Calculated properties

Crystal & Symmetry & Case & Functional & Remark & Result & experimental value \\
\hline
C7H5NO5 & P-1 & ε_biax = +0.75% in the (001) plane & N12 & - & calculated bandgap energy 2.53 eV & - \\
V2CrMo & P4/mmm & - & DFT-LDA & - & C13 164.2 GPa; C33 434.8 GPa; C44 52.78 GPa; Poisson's ratio (Hill) 0.361; longitudinal sound velocity v_l (polycrystalline) 6.641 km s⁻¹; speed of sound (shear waves, polycrystal) 3.098 km s⁻¹ & - \\
HgZnSe2 & Cm & Cm ordering, 54% unlike pairs & MS1 & doubtful: it includes the strain energy of another functional's geometry & enthalpy of formation -0.42 eV atom⁻¹ & - \\
Al7Sb5As2 & R3m & ε_biax = +1% in the (0001) plane & r2SCAN meta-GGA & - & effective mass of electrons 0.21 mₑ & - \\
Ni2AgCu2Al5 & C2/m & ε_biax = +1.2% in the (010) plane & EAM (force field) & doubtful: it relaxed to a cell whose proportions differ from the given one's by over 8% & volume 16.0 A^3/atom & - \\
Zr8W & I4/mmm & -1% biaxial strain in the (001) plane & HSE06 hybrid DFT & - & calculated bandgap energy 0.00 eV & - \\
xenon & P63/mmc & - & DFT-LDA & - & volume 49.3 A^3/atom & - \\
Sr2RhPt3Si4 & P-4m2 & - & DFT (PBEsol) & - & C33 194.9 GPa; C44 73.53 GPa; Poisson's ratio (Hill) 0.325; longitudinal sound velocity v_l (polycrystalline) 4.669 km s⁻¹; speed of sound (shear waves, polycrystal) 2.377 km s⁻¹; θ_D from elastic constants 304.5 K & - \\
strontium pyrotantalate & C2/m & - & SevenNet-0 (machine-learned potential) & - & incompressibility 80 GPa & - \\
V2Pt3 & Immm & - & DFT (PBEsol) & - & volume 14.1 A^3/atom & - \\
SrAg2AuGa4 & I4/mmm & - & DFT (PBEsol) & - & volume 20.4 A^3/atom & - \\
Co2VSi2 & I4/mmm & - & DFT-LDA & - & volume 11.8 A^3/atom & - \\
cobalt & Fm-3m & tetrahedral spin order & WC & - & calculated bandgap energy 0.00 eV & Co (A1, Fm-3m): band gap 0 eV (metallic, no gap) \\
WMn2Ge & P4/mmm & - & r2SCAN meta-GGA & - & volume 12.6 A^3/atom & - \\
zinc aluminate spinel & - & uniaxially strained by -1% along [110] & LAK & doubtful & harmonic average of the effective mass of holes over crystal directions 1.038 mₑ & - \\
BaZn2Si2O7 & Cmcm & under +3% shear between [100] and [001] & DFT (PBEsol) & - & calculated bandgap energy 3.39 eV & - \\